Calculated properties

4H-SiC (P6_3mc), point defect Fe_{Si}, 4H polytype, charge +1, spin 3/2, on the hexagonal site of Si, about C3v symmetry, nucleus: C with 4 Si at 1.88 to 1.89 Å, 4.74 Å from the atom with the most spin, mean of 3 alike
functional: hybrid DFT (HSE06)
remark: the ground state is unsure
smallest-magnitude principal component of the carbon-13 HFC tensor: 1.64 MHz
¹³C hyperfine principal value A_2 (intermediate in magnitude): 1.68 MHz
largest-magnitude principal component of the carbon-13 HFC tensor: 3.43 MHz
core polarisation term of the ¹³C isotropic HFCC: -0.35 MHz

diamond (C), V_{C}-H_{i} pair, charge -2, spin 1/2, about Cs symmetry, nucleus: C with 4 C at 1.48 to 1.55 Å, 1.48 Å from the atom with the most spin, mean of 2 alike, the higher in isotropic coupling's size of 2 such
functional: hybrid DFT (HSE06)
smallest-magnitude principal component of the carbon-13 HFC tensor: -13.7 MHz
¹³C hyperfine principal value A_2 (intermediate in magnitude): -15.8 MHz
largest-magnitude principal component of the carbon-13 HFC tensor: -16.3 MHz
core polarisation term of the ¹³C isotropic HFCC: 1.86 MHz